Simulation summary

## diamond (carbon), F<sub>i</sub>, q = +1, no scattering by free electrons or holes
r²SCAN + T-matrix and Boltzmann transport results
remark: this method missed its lab check on dopants that give free carriers; rough, as an atom is too loosely held to be harmonic
lattice thermal conductivity at 300 K for a defect concentration of 1 × 10¹⁷ cm⁻³: 2330 W/(m K)
k<sub>L</sub> (300 K, defect conc. 1e18 cm⁻³): 2270 W/(m K)
κ<sub>L</sub> at 300 K with 1 × 10¹⁹ defects/cm³: 1820 W/(m K)
lattice thermal conductivity at 300 K for a defect concentration of 1 × 10²⁰ cm⁻³: 888 W/(m K)
300 K lattice thermal conductivity at a defect density of 1E21 cm-3: 308 W/(m K)

## 4H-SiC, Mn at the C position, 4H polytype, quasi-cubic (k) C site, charge +2, 3 unpaired electrons, Mn relaxed off the site, like an interstitial beside a vacancy, no free-carrier scattering, averaged over directions
r²SCAN + T-matrix and Boltzmann transport results
remark: this method missed its lab check on dopants that give free carriers; the defect's scattering is probably a little low; leaves out scattering by the defect's spin or reorientation
lattice thermal conductivity at 300 K for a defect concentration of 1 × 10¹⁷ cm⁻³: 425 W/(m K)
k<sub>L</sub> (300 K, defect conc. 1e18 cm⁻³): 402 W/(m K)
κ<sub>L</sub> at 300 K with 1 × 10¹⁹ defects/cm³: 296 W/(m K)
lattice thermal conductivity at 300 K for a defect concentration of 1 × 10²⁰ cm⁻³: 144 W/(m K)

## monoclinic hafnium oxide in P2<sub>1</sub>/c, C<sub>Hf</sub>, neutral, off-site C, vacancy–interstitial-like, directionally averaged
HSE06 (partly with r²SCAN force constants) + T-matrix and Boltzmann transport results
remark: the same calculation in r2SCAN missed its lab check; the host's anharmonic force constants fit less well than usual
lattice thermal conductivity at 300 K for a defect concentration of 1 × 10¹⁷ cm⁻³: 13.0 W/(m K)
k<sub>L</sub> (300 K, defect conc. 1e18 cm⁻³): 13.0 W/(m K)
κ<sub>L</sub> at 300 K with 1 × 10¹⁹ defects/cm³: 12.5 W/(m K)
lattice thermal conductivity at 300 K for a defect concentration of 1 × 10²⁰ cm⁻³: 9.41 W/(m K)
300 K lattice thermal conductivity at a defect density of 1E21 cm-3: 4.39 W/(m K)

## diamond cubic Si in Fd-3m, Rh on Si's site, charge +1, no free-carrier scattering, 1e20 defects/cm³
HSE06 (partly with r²SCAN force constants) + T-matrix and Boltzmann transport results
remark: the same calculation in r2SCAN missed its lab check on dopants that give free carriers; from a small supercell, whose images affect the defect strongly
lattice thermal conductivity (T = 300 K, boundary mean free path Λ<sub>b</sub> = 20 nm): 13.6 W/(m K)
lattice thermal conductivity (T = 300 K, boundary mean free path Λ<sub>b</sub> = 100 nm): 26.1 W/(m K)
lattice thermal conductivity (T = 300 K, boundary mean free path Λ<sub>b</sub> = 1000 nm): 40.5 W/(m K)

## hexagonal gallium nitride, Nb<sub>Ga</sub>, +2 charge state, 1 × 10²⁰ defects per cm³, excluding scattering by free carriers, isotropic average
r²SCAN + T-matrix and Boltzmann transport results
remark: this method missed its lab check on dopants that give free carriers
κ<sub>lat</sub> at 300 K with the defects modeled as pure mass disorder: 208 W/(m K)

## cubic indium phosphide in F-43m, O<sub>P</sub>, charge state q = 0, spin S = 1/2, defect density 1×10²⁰ cm⁻³
PBEsol (partly with r²SCAN force constants) + T-matrix and Boltzmann transport results
remark: the same calculation in r2SCAN missed its lab check; leaves out scattering by the defect's spin or reorientation
κ<sub>lat</sub> at 300 K with the defects modeled as pure mass disorder: 49.2 W/(m K)
lattice thermal conductivity κ<sub>L</sub> at 300 K including only the force-constant perturbation of the defect: 35.2 W/(m K)

## cubic gallium arsenide, Ca<sub>Ga</sub>, charge state -1, free-carrier scattering neglected, defect concentration 1 × 10²⁰ cm⁻³
HSE06 (partly with r²SCAN force constants) + T-matrix and Boltzmann transport results
remark: the same calculation in r2SCAN missed its lab check on dopants that give free carriers; the defect's scattering is probably a little low; from a small supercell, whose images affect the defect strongly
lattice thermal conductivity (T = 300 K, boundary mean free path Λ<sub>b</sub> = 20 nm): 5.60 W/(m K)
lattice thermal conductivity (T = 300 K, boundary mean free path Λ<sub>b</sub> = 100 nm): 10.3 W/(m K)
lattice thermal conductivity (T = 300 K, boundary mean free path Λ<sub>b</sub> = 1000 nm): 15.9 W/(m K)

## beta-gallium oxide, Sn<sub>Ga</sub>, 1×10²⁰ defects per cm³ on octahedral gallium sites, each of charge +1, ignoring scattering by free electrons and holes, mean over crystal directions
HSE06 (partly with r²SCAN force constants) + T-matrix and Boltzmann transport results
remark: the same calculation in r2SCAN missed its lab check on dopants that give free carriers; the defect's scattering is probably a little low
lattice thermal conductivity κ<sub>L</sub> at 300 K including only the force-constant perturbation of the defect: 15.8 W/(m K)

## wurtzite aluminum nitride in P6<sub>3</sub>mc, Fe<sub>i</sub>, charge state +2, free-carrier scattering neglected, directionally averaged
HSE06 (partly with r²SCAN force constants) + T-matrix and Boltzmann transport results
remark: the same calculation in r2SCAN missed its lab check on dopants that give free carriers; the defect's scattering is probably a little low
lattice thermal conductivity at 300 K for a defect concentration of 1 × 10¹⁷ cm⁻³: 340 W/(m K)
k<sub>L</sub> (300 K, defect conc. 1e18 cm⁻³): 335 W/(m K)
κ<sub>L</sub> at 300 K with 1 × 10¹⁹ defects/cm³: 300 W/(m K)
lattice thermal conductivity at 300 K for a defect concentration of 1 × 10²⁰ cm⁻³: 169 W/(m K)
300 K lattice thermal conductivity at a defect density of 1E21 cm-3: 55.8 W/(m K)

## B4 zinc oxide, F<sub>O</sub>, +1 charge state, 1 × 10²⁰ defects per cm³, excluding scattering by free carriers, isotropic average
HSE06 (partly with r²SCAN force constants) + T-matrix and Boltzmann transport results
remark: the same calculation in r2SCAN missed its lab check on dopants that give free carriers
κ<sub>lat</sub> at 300 K with the defects modeled as pure mass disorder: 54.1 W/(m K)

## α-Al2O3 in R-3c, Au on Al's site, charge +2, no free-carrier scattering, averaged over directions
r²SCAN + T-matrix and Boltzmann transport results
remark: this method missed its lab check on dopants that give free carriers; the defect's scattering is probably a little low; may not be converged in the phonon mesh
lattice thermal conductivity at 300 K for a defect concentration of 1 × 10¹⁷ cm⁻³: 39.5 W/(m K)
k<sub>L</sub> (300 K, defect conc. 1e18 cm⁻³): 39.1 W/(m K)
κ<sub>L</sub> at 300 K with 1 × 10¹⁹ defects/cm³: 36.3 W/(m K)
lattice thermal conductivity at 300 K for a defect concentration of 1 × 10²⁰ cm⁻³: 24.9 W/(m K)
300 K lattice thermal conductivity at a defect density of 1E21 cm-3: 10.2 W/(m K)

## rutile tin dioxide, Ga<sub>Sn</sub>, charge state -1, free-carrier scattering neglected, directionally averaged
r²SCAN + T-matrix and Boltzmann transport results
remark: this method missed its lab check on dopants that give free carriers; the defect's scattering is probably a little low
lattice thermal conductivity at 300 K for a defect concentration of 1 × 10¹⁷ cm⁻³: 47.1 W/(m K)
k<sub>L</sub> (300 K, defect conc. 1e18 cm⁻³): 47.1 W/(m K)
κ<sub>L</sub> at 300 K with 1 × 10¹⁹ defects/cm³: 46.7 W/(m K)
lattice thermal conductivity at 300 K for a defect concentration of 1 × 10²⁰ cm⁻³: 43.3 W/(m K)
300 K lattice thermal conductivity at a defect density of 1E21 cm-3: 28.7 W/(m K)

## ZnInGaO4 in R3m, Sc on In's site, ordered model, neutral, averaged over directions
r²SCAN + T-matrix and Boltzmann transport results
remark: this method missed its lab check; the real, disordered material conducts heat much less well
lattice thermal conductivity at 300 K for a defect concentration of 1 × 10¹⁷ cm⁻³: 24.8 W/(m K)
k<sub>L</sub> (300 K, defect conc. 1e18 cm⁻³): 24.7 W/(m K)
κ<sub>L</sub> at 300 K with 1 × 10¹⁹ defects/cm³: 24.6 W/(m K)
lattice thermal conductivity at 300 K for a defect concentration of 1 × 10²⁰ cm⁻³: 23.5 W/(m K)
300 K lattice thermal conductivity at a defect density of 1E21 cm-3: 18.3 W/(m K)

## zinc-blende InAs in F-43m, Sb on As's site, neutral, 1e20 defects/cm³
r²SCAN + T-matrix and Boltzmann transport results
remark: this method missed its lab check; the host's gap nearly or wholly closes in this functional
κ<sub>lat</sub> at 300 K with the defects modeled as pure mass disorder: 21.8 W/(m K)
lattice thermal conductivity κ<sub>L</sub> at 300 K including only the force-constant perturbation of the defect: 22.3 W/(m K)

## zinc blende Ge<sub>0.5</sub>Si<sub>0.5</sub> in F-43m, B<sub>i</sub>, ordered structure, +1 charge state, defect concentration 1×10²⁰ cm⁻³, electron-phonon scattering neglected
r²SCAN + T-matrix and Boltzmann transport results
remark: this method missed its lab check on dopants that give free carriers; the real, disordered material conducts heat much less well
lattice thermal conductivity (T = 300 K, boundary mean free path Λ<sub>b</sub> = 20 nm): 7.85 W/(m K)
lattice thermal conductivity (T = 300 K, boundary mean free path Λ<sub>b</sub> = 100 nm): 17.1 W/(m K)
lattice thermal conductivity (T = 300 K, boundary mean free path Λ<sub>b</sub> = 1000 nm): 39.8 W/(m K)

## cubic aluminum arsenide, Mg<sub>i</sub>, charge state +2, free-carrier scattering neglected, defect concentration 1 × 10²⁰ cm⁻³
HSE06 (partly with r²SCAN force constants) + T-matrix and Boltzmann transport results
remark: the same calculation in r2SCAN missed its lab check on dopants that give free carriers; the defect's scattering is probably a little low
lattice thermal conductivity (T = 300 K, boundary mean free path Λ<sub>b</sub> = 20 nm): 6.75 W/(m K)
lattice thermal conductivity (T = 300 K, boundary mean free path Λ<sub>b</sub> = 100 nm): 15.2 W/(m K)
lattice thermal conductivity (T = 300 K, boundary mean free path Λ<sub>b</sub> = 1000 nm): 33.2 W/(m K)

## β-silicon nitride in P6<sub>3</sub>/m, Sn<sub>Si</sub>, uncharged defects at 1E20/cm3, mean over crystal directions
r²SCAN + T-matrix and Boltzmann transport results
remark: this method missed its lab check; may not be converged in the phonon mesh; this method makes the pure crystal's conductivity far too high
κ<sub>lat</sub> at 300 K with the defects modeled as pure mass disorder: 85.9 W/(m K)
lattice thermal conductivity κ<sub>L</sub> at 300 K including only the force-constant perturbation of the defect: 121 W/(m K)

## wurtzite InN in P63mc, Ge on In's site, charge +1, no free-carrier scattering, 1e20 defects/cm³, averaged over directions
PBEsol (partly with r²SCAN force constants) + T-matrix and Boltzmann transport results
remark: the same calculation in r2SCAN missed its lab check on dopants that give free carriers; the defect's scattering is probably a little low; the host's gap nearly or wholly closes in this functional
lattice thermal conductivity (T = 300 K, boundary mean free path Λ<sub>b</sub> = 20 nm): 9.79 W/(m K)
lattice thermal conductivity (T = 300 K, boundary mean free path Λ<sub>b</sub> = 100 nm): 22.0 W/(m K)
lattice thermal conductivity (T = 300 K, boundary mean free path Λ<sub>b</sub> = 1000 nm): 42.8 W/(m K)

## zinc blende aluminum antimonide, Si<sub>Al</sub>, charge state +1, free-carrier scattering neglected, defect concentration 1 × 10²⁰ cm⁻³
PBEsol (partly with r²SCAN force constants) + T-matrix and Boltzmann transport results
remark: the same calculation in r2SCAN missed its lab check on dopants that give free carriers; the defect's scattering is probably a little low
lattice thermal conductivity (T = 300 K, boundary mean free path Λ<sub>b</sub> = 20 nm): 4.38 W/(m K)
lattice thermal conductivity (T = 300 K, boundary mean free path Λ<sub>b</sub> = 100 nm): 10.1 W/(m K)
lattice thermal conductivity (T = 300 K, boundary mean free path Λ<sub>b</sub> = 1000 nm): 21.1 W/(m K)

## MgO in Fm-3m, P on O's site, neutral, 1 unpaired electron, 1e20 defects/cm³
PBEsol (partly with r²SCAN force constants) + T-matrix and Boltzmann transport results
remark: the same calculation in r2SCAN missed its lab check; leaves out scattering by the defect's spin or reorientation; the change in the bonds probably reaches beyond the atoms calculated; sensitive to a small gap between the defect's levels
κ<sub>lat</sub> at 300 K with the defects modeled as pure mass disorder: 51.6 W/(m K)
lattice thermal conductivity κ<sub>L</sub> at 300 K including only the force-constant perturbation of the defect: 31.8 W/(m K)

## c-boron nitride, Ni<sub>i</sub>, zero net charge
HSE06 (partly with r²SCAN force constants) + T-matrix and Boltzmann transport results
remark: the same calculation in r2SCAN missed its lab check; rough, as it's largely extrapolated to long waves
300 K lattice thermal conductivity at a defect density of 1E21 cm-3: 49.3 W/(m K)

## bixbyite indium oxide, P<sub>In</sub>, C2 site of the In sublattice, net charge +2, 1x10^20 defects per cm^3, ignoring scattering by free electrons and holes
r²SCAN + T-matrix and Boltzmann transport results
remark: this method missed its lab check on dopants that give free carriers
κ<sub>lat</sub> at 300 K with the defects modeled as pure mass disorder: 12.9 W/(m K)